1. Pb7SbS8 (space group No. 8), close pair: DFT-PBEsol shortest Sb–Sb distance 4.229 angstrom
2. In2Ga6Te2SbSe5 (space group Cm), far pair: PBE+D3(BJ) shortest Sb–Sb distance 6.889 angstrom